compound; symmetry; experimental value; method; result
Pd₂La₃Si₃; Cmcm; -; DFT (r2SCAN); "field gradient Vzz (Pd) 18.3 ×10²¹ V/m²; field gradient's asymmetry (Pd) 0.06; quadrupole coupling size (Pd) 292 MHz; highest NQR line (Pd) 87.7 MHz"
BaAg2O4; I41/a; -; r²SCAN + SOC; "valence spin splitting 0.00 meV; valence spin splitting coefficient α 0.00 eV Å; conduction spin splitting 0.00 meV; conduction spin splitting coefficient α 0.00 eV Å"
ScCuS₂; P2/m; -; DFT (r2SCAN); "electrons per atom (filled shells, Cu 3d) 9.7; band centre from the valence band top (filled shells, Cu 3d) -2.19 eV; electrons per atom (filled shells, Sc 3d) 1.7; electrons per atom (filled shells, S 3p) 4.9; band centre from the valence band top (filled shells, S 3p) -3.65 eV"
RbNa2AgF8; P-1; -; DFT (r2SCAN); electron mass (along [110]) 3.8 m_e
Ga₃ZnY₂; Pmm2; -; DFT (r2SCAN); "reflectance (450 nm) 47 %; reflectance (550 nm) 44 %; reflectance (633 nm) 46 %; reflectance (650 nm) 48 %"
Ni2Si; Pnma; band gap 0 eV (metallic, no gap); DFT (r2SCAN); calculated band gap 0.00 eV
RuCu₂BiO₆; C2/c; -; DFT (r2SCAN); magnetic moment 0.10 μB per atom
Pt₂Rh₃Y₈; Cmmm; -; DFT (r2SCAN); "reflectance (450 nm) 37 %; reflectance (550 nm) 50 %; reflectance (633 nm) 54 %; reflectance (650 nm) 55 %"